DFT results

According to r²SCAN, La<sub>2</sub>HgO<sub>4</sub> in C2/m, #12 has an electron density of states mass of 1.5 m_e, an effective density of conduction states at 300 K of 4.7e+19 per cm³, a distance to the next conduction band of 1.19 eV, a hole mass of 5.8 m_e, a hole density of states mass of 11 m_e and an effective density of valence states at 300 K of 9.1e+20 per cm³.
According to r²SCAN, MnIrGa in Pnma, #62 has a field gradient Vzz (Mn) of 1.79 ×10²¹ V/m², a field gradient's asymmetry (Mn) of 0.45, a quadrupole coupling size (Mn) of 14.3 MHz, a highest NQR line (Mn) of 4.13 MHz, a field gradient Vzz (Ga) of 4.82 ×10²¹ V/m² and a field gradient's asymmetry (Ga) of 0.00.
According to r2SCAN+U, TlSrCeCl6 in P-31c has an energy of formation of -2.37 eV per atom.
According to r²SCAN, Li2MnHf2Se6 in C2/m has an energy above hull of 15 meV/atom, a cohesive energy of 4.53 eV/atom, a density of 6.10 g/cm³ and a formation energy with spin-orbit coupling of -1.412 eV/atom.
At the r²SCAN level, Nb<sub>2</sub>CoRh in P4/mmm, #123 shows a reflectance (450 nm) of 56 %, a reflectance (550 nm) of 60 %, a reflectance (633 nm) of 63 % and a reflectance (650 nm) of 64 %.
At the r²SCAN level, Ca2Ru2SnSi in P4mm shows a shear modulus of 39.8 GPa, a Young's modulus of 98.7 GPa, a Poisson ratio of 0.24, a density of 5.40 g/cm³, a hydrostatic bulk modulus of 58.9 GPa and a universal anisotropy index of 1.1.
At the r²SCAN level, BaBiO3 in Pm-3m shows an interband ε2 (0.5 eV) of 0.00, an interband ε2 (0.75 eV) of 0.00, an interband ε2 (1 eV) of 0.00, an interband ε2 (1.25 eV) of 0.00, an interband ε2 (1.5 eV) of 0.00 and an interband ε2 (2 eV) of 0.00.
At the r2SCAN shifted to the HSE06 gap level, LaGa<sub>3</sub>SnS<sub>7</sub> in P2<sub>1</sub>/c, #14 shows a refractive index at long wavelengths of 2.47, an electronic permittivity of 6.09, a refractive index at 589 nm of 2.63, a birefringence at long wavelengths of 0.057, a birefringence at 589 nm of 0.067 and a Abbe number of 12.